First-principles data

r2SCAN+U gives tetragonal MgGaTiO<sub>4</sub> in No. 91 a splitting between the top valence band and the next same-spin band of 0.05 eV. r2SCAN+U+rVV10 gives rhombohedral Na<sub>2</sub>MnSnCl<sub>6</sub> in No. 146 a splitting between the top valence band and the next same-spin band of 0.16 eV.